First-principles data

compound	symmetry	case	method	remark	heat of formation [eV atom⁻¹]
Al3Pd2PtZr3	P-62m, no. 189	-	WC	doubtful: it includes the strain energy of another functional's geometry	-0.85
Al4PAsSb2	P3m1, no. 156	-	r2SCAN+SOC	doubtful: it includes the strain energy of another functional's geometry	-0.40
Sn3Bi2LaO6Br3	Cm, no. 8	-	DFT (r2SCAN)	-	-1.74
Ca2RaAs2	P-3m1, no. 164	-	DFT (PBEsol)	-	-1.12
RhIr4Y2B4	Fmmm, no. 69	-	TPSS	doubtful: it includes the strain energy of another functional's geometry	-0.72
In6As5Sb	P-4m2, no. 115	-	PET-OMat-S+D3(BJ) (machine-learned potential)	-	-0.14
Ti2Nb3N5	C2/m	-	r2SCAN+SOC	doubtful: it includes the strain energy of another functional's geometry	-1.46
ScMgS2	R-3m, no. 166	-	PET-OMat-S (machine-learned potential)	-	-1.58
ScAu8Ga2	P-1	-	hybrid DFT (HSE06)	doubtful: it includes the strain energy of another functional's geometry	-0.31
Pt3PdS8	C2/m, no. 12	-	DFT (PBEsol)	-	-0.21
AgSbSeS2	Cm, no. 8	-	hybrid DFT (HSE06)	doubtful: it includes the strain energy of another functional's geometry	-0.07
Hg3SeTe2	Imm2	-	DFT (r2SCAN)	-	-0.21
Al3GaAs3Sb	Amm2, no. 38	-	hybrid DFT (HSE06)	-	-0.47
Sn2Al2GaRhSc3	Amm2, no. 38	-	r2SCAN+rVV10	-	-0.77
HfTa2NbN4	P3m1	-	DFT (PBEsol)	-	-1.41
FeKCl4	P21/c, no. 14	-	DFT (r2SCAN)	-	-1.56
Pt8In	I4/mmm	-	MACE-MPA-0 (machine-learned potential)	-	-0.15
AgMo3	Cmmm, no. 65	-	DFT (PBEsol)	-	0.23
Ni5Pt4Mn	P4/m, no. 83	-	DFT (r2SCAN)	-	-0.21
Rh14SiGe	Fmm2	-	MACE-MPA-0 (machine-learned potential)	-	-0.12
W2Cr3V3	C2, no. 5	-	DFT (r2SCAN)	doubtful: the reference from which the result counts may be unsound	0.06
InPt3	I4/mmm, no. 139	-	MS-B86bl	doubtful: it includes the strain energy of another functional's geometry	-0.28
ordered Mg0.5Hg0.5Se	Pmn21, no. 31	-	PET-OMAD-S (machine-learned potential)	-	-0.70
Ga3Rh3Fe3Ti2Hf	Imm2, no. 44	-	OFR2	doubtful: it includes the strain energy of another functional's geometry	-0.64
V4Hf4Si3Ge	Amm2, no. 38	-	DFT (PBEsol)	doubtful: it relaxed to a cell whose proportions differ from the given one's by over 8%	-0.74
La3RhAl3Sn2	P-62m	-	r2SCAN+SOC	doubtful: it includes the strain energy of another functional's geometry	-0.79
LaI3	Cmcm	sheet, 1 layer	r2SCAN+D3(BJ)	-	-1.98
NbTaC	Pmc21, no. 26	-	DFT (PBEsol)	-	-0.62
Pt2PdCoSe6	R-3, no. 148	-	DFT (r2SCAN)	-	-0.34
ZnSr2GeN	P21/m, no. 11	-	DFT (r2SCAN)	-	-0.65
BaGaF5	C2/c	-	DFT (r2SCAN)	-	-3.46
Mo2Nb	P-3m1, no. 164	-	DFT (r2SCAN)	-	-0.11